Computed values

## 2H-moly disulfide, Ta interstitial
DD-RSH-CAM results
remark: this charge state isn't settled
nearest-neighbour Ta–S distance, charge state +3: 2.46 Å
nearest-neighbour Ta–S distance, charge state +2: 2.48 Å
nearest-neighbour Ta–S distance, charge state +1: 2.47 Å
nearest-neighbour Ta–S distance, charge state 0: 2.24 Å
nearest-neighbour Ta–S distance, charge state -1: 2.24 Å